DFT results

Q: What does LAK on r²SCAN geometries give for an O atom (bonded to 2 In and 1 Ga; 3.95 Å from the defect) at an O vacancy holding one H (charge -1; as H on metal; the missing O was bonded to 1 In and 2 Ga; nearest metals Ga at 2.0 Å, Ga at 2.2 Å, In at 2.3 Å, In at 2.8 Å and In at 3.5 Å) in amorphous In-Ga oxide (In:Ga = 1:1) (remark: such values missed their lab check; a learned potential made the glass; metals trap two of the electrons, and in HSE06 such forms are almost never as stable as charge +1; includes a lasting rearrangement of the glass)?
A: The C_Q(¹⁷O) is 4.77 MHz.

Q: What does HSE06 on r²SCAN geometries give for an O atom (bonded to 2 Ga and 1 Zn; 3.82 Å from the defect) at interstitial H (charge -1; as H on metal; nearest metals Ga at 1.5 Å, Zn at 2.1 Å, Ga at 2.5 Å, Ga at 2.8 Å and Ga at 2.9 Å) in amorphous Ga-Zn oxide (Ga:Zn = 5:1) (remark: such values missed their lab check; a learned potential made the glass; usually not the lowest form at this charge)?
A: The C_Q(¹⁷O) is 6.47 MHz.

Task: estimate the r²SCAN result for an O atom (bonded to 3 Ga and 1 Zn at 1.85 to 2.18 Å) in a-GaZnO (Ga:Zn = 1:1) (defect-free, melt-quenched sample 5) (remark: such values missed their lab check; a learned potential made the glass).
Answer: C_Q(¹⁷O) 3.16 MHz and asymmetry parameter η of the electric field gradient tensor 0.37

Task: estimate the HSE06 on r²SCAN geometries result for an O atom (bonded to 3 In and 1 Ga at 2.03 to 2.21 Å) in amorphous InGaZnO4 quenched at 3 K/ps (defect-free, melt-quenched sample 6) (remark: such values missed their lab check; a learned potential made the glass).
Answer: C_Q(¹⁷O) 2.15 MHz

Task: estimate the r²SCAN result for an O atom (bonded to 4 Zn at 1.96 to 2.03 Å) (the 3rd highest in coupling of 3 such) in a-GaZnO (Ga:Zn = 1:5) (defect-free, melt-quenched sample 7) (remark: such values missed their lab check; a learned potential made the glass).
Answer: C_Q(¹⁷O) -2.59 MHz and asymmetry parameter η of the electric field gradient tensor 0.45

Q: What does HSE06 on r²SCAN geometries give for an O atom (bonded to 1 In and 2 Zn; 2.98 Å from the defect) at an O vacancy holding one H (charge -1; as H on metal; the missing O was bonded to 1 In and 3 Zn; nearest metals Zn at 2.0 Å, Zn at 2.2 Å, In at 2.2 Å, Zn at 2.4 Å and Zn at 3.2 Å) in amorphous phase of In-Ga-Zn-O with 2:1:3 cation stoichiometry (remark: such values missed their lab check; a learned potential made the glass; it may ionize in a larger cell; metals trap two of the electrons, and in HSE06 such forms are almost never as stable as charge +1; the sign means little, as η is near 1)?
A: The C_Q(¹⁷O) is -3.74 MHz.

Q: What does r²SCAN give for an O atom (bonded to 2 In and 2 Zn; 3.79 Å from the defect) at an O vacancy with one H 2.4 Å away (charge -1; as H on metal; the missing O was bonded to 2 In, 1 Ga and 1 Zn; the metals nearest to the vacant site are In at 1.5 Å, In at 1.8 Å, Zn at 2.6 Å, Ga at 2.9 Å and Zn at 3.7 Å) in amorphous phase of In-Ga-Zn-O with 5:1:3 cation stoichiometry (remark: such values missed their lab check; a learned potential made the glass; it may ionize in a larger cell; metals trap two of the electrons, and in HSE06 such forms are almost never as stable as charge +1)?
A: The C_Q(¹⁷O) is -2.36 MHz and the asymmetry parameter η of the electric field gradient tensor is 0.76.

Q: What does r²SCAN give for an O atom (bonded to 4 In; 3.55 Å from the defect) at an O vacancy with one H 2.3 Å away (charge -1; as H on metal; the missing O was bonded to 1 In and 2 Ga; the metals nearest to the vacant site are Ga at 1.7 Å, In at 1.7 Å, Ga at 2.2 Å, Zn at 3.2 Å and In at 3.2 Å) in amorphous phase of In-Ga-Zn-O with 2:1:1 cation stoichiometry (remark: such values missed their lab check; a learned potential made the glass; it may ionize in a larger cell; metals trap two of the electrons, and in HSE06 such forms are almost never as stable as charge +1)?
A: The C_Q(¹⁷O) is -2.54 MHz and the asymmetry parameter η of the electric field gradient tensor is 0.10.